Computed values

[rev-vdW-DF2] (CH3)2NNH2(a) → N(CH3)2(a) + NH2(a) on Mo(110) precovered with 3.6 × 10¹⁴ PF3/cm², 1.12 nm² cell (remark: this method missed its lab check on clean surfaces' barriers; any barrier to entering the layer is left out): transition-state energy referenced to the vapour-phase reactant = -1.78 eV
[RPBE//rev-vdW-DF2] surface reaction Si2Cl6* → SiCl2SiCl3* + Cl* over Si-terminated NiSi2(111) with a preadsorbed Cl density of 7.8 per nm², 1.15 nm² cell (remark: the surface itself rearranges; the layer rearranges into a higher form than its reference, and a lower one may exist; the saddle is mainly another motion than the bond's breaking): transition-state energy referenced to the vapour-phase reactant = 4.72 eV, coverage-induced shift of the transition-state energy from its clean-surface value, both relative to the gas phase = 3.25 eV
[rev-vdW-DF2] the reaction Ir(MeCp)(chd)* → Ir(cyclo[C(CH2)CHCHCHCH])(chd)* + H* on Ir(211) precovered with 7.7 CO per nm², 1.82 nm² cell, chd: 1,3-cyclohexadiene (remark: this method missed its lab check on clean surfaces' barriers; any barrier to entering the layer is left out): transition-state energy referenced to the vapour-phase reactant = -1.23 eV
[RPBE//rev-vdW-DF2] dissociation of Al(acac)(CH3)2* into Al(CH3)2* and acac* (acac = acetylacetonate) at Ni(111), acac: acetylacetonate (remark: DFT didn't follow the whole path): transition-state energy referenced to the vapour-phase reactant = 1.99 eV
[optB88-vdW//rev-vdW-DF2] Rh(hfac)(CO)2* → Rh(hfac)(CO)* + CO* step on a rhodium(211) surface precovered with 5.6 aluminum atoms per nm², 1.78 nm² cell, hfac: hexafluoroacetylacetonate (remark: the same calculation in rev-vdW-DF2 missed its lab check on clean surfaces' barriers): transition-state energy referenced to the vapour-phase reactant = -5.30 eV
[RPBE//rev-vdW-DF2] reaction Ni(CH2CHCH2)(Cp)* → Ni(CH2CCH2)(Cp)* + H* on Ni-terminated δ-Ni2Si(100) (axes b < a < c) precovered with 2.9 N(CH3)2 per nm², 1.05 nm² cell (remark: the layer rearranges into a higher form than its reference, and a lower one may exist): transition-state energy referenced to the vapour-phase reactant = 2.77 eV
[optB88-vdW//rev-vdW-DF2] SiCl4(ads) → SiCl3(ads) + Cl(ads) on Mo3Si(110) (Si termination, O precoverage 16.3 nm⁻²), 1.35 nm² cell (remark: the same calculation in rev-vdW-DF2 missed its lab check on clean surfaces' barriers; the barrier may be too high, as the path starts above the reactants' lowest state; the surface itself rearranges; counts from the reactant's rearranged layer; the top may be too high, as its layer is in a higher form than the reactant's; the search may have missed a lower arrangement of the layer; may include a further rebuilding of the surface; the barrier may be too low, as DFT didn't follow the whole path; a lower path may have been missed): transition-state energy referenced to the vapour-phase reactant = 0.95 eV
[RPBE//rev-vdW-DF2] reaction Ru(tmm)(CO)3* → Ru(CH2C(CH)CH2)(CO)3* + H* on Ru(10-15) precovered with 11.8 H per nm², 1.69 nm² cell, tmm: trimethylenemethane: transition-state energy referenced to the vapour-phase reactant = 0.71 eV, coverage-induced shift of the transition-state energy from its clean-surface value, both relative to the gas phase = 2.10 eV